{"formula": "MgZrSb", "sg": "P4/nmm", "xc": "PET-OMAD-S (machine-learned potential)", "minimum optical phonon frequency ω_min at the Γ point (imaginary modes negative) [cm^-1]": 88.76}
{"formula": "Fe7Al2", "sg": "P-3m1", "case": "at 9 GPa", "xc": "MEAM (force field)", "remark": "without LO-TO splitting", "highest-frequency Γ mode without LO–TO splitting [cm^-1]": 378}
{"formula": "TaNbInC", "sg": "P-3m1", "xc": "DFT-PBEsol", "ΔHf [eV atom⁻¹]": -0.49}
{"formula": "Hf4C3N", "sg": "Pm-3m", "xc": "MS2", "mean atomic volume [Å³/atom]": 12.0}
{"formula": "WMo5Al2", "sg": "P-4m2", "xc": "DFT-r2SCAN", "DOS within ~0.2 eV of EF [states/eV per atom]": 0.439}
{"formula": "Sr2AuSb", "sg": "Fm-3m", "xc": "DFT-PBEsol", "mean atomic volume [Å³/atom]": 29.2}
{"formula": "Li4OI2", "sg": "I4/mmm", "xc": "DFT-PBEsol", "C33 [GPa]": 21.97, "C44 [GPa]": 17.18, "VRH Poisson's ratio": 0.208, "vL (polycrystal) [km s⁻¹]": 3.461, "aggregate shear-wave velocity VS [km s⁻¹]": 2.103, "Debye temperature (elastic) [K]": 264.6}
{"formula": "Mg2Pd3In", "sg": "R-3m", "xc": "MACE-MPA-0 (machine-learned potential)", "modulus of rigidity (Hill average) [GPa]": 31.74, "Young's modulus E in the Hill approximation [GPa]": 84.75, "C11 [GPa]": 127.6, "C12 [GPa]": 49.51, "C13 [GPa]": 63.76, "C33 [GPa]": 174.3}